{"compound": "polar Pca2₁ Hf0.5Zr0.5O2 containing Ho on 12.5% of cation sites together with compensating O-site vacancies on 3.12% of O sites", "system": "zero pressure, one Hf14Zr14Ho4O62 SQS", "method": "r2SCAN+rVV10", "effective coordination number of Ho": 6.8, "mean bond length of Ho [Å]": 2.288, "effective coordination number of Hf": 6.5, "mean bond length of Hf [Å]": 2.121, "effective coordination number of Zr": 6.6, "mean bond length of Zr [Å]": 2.143}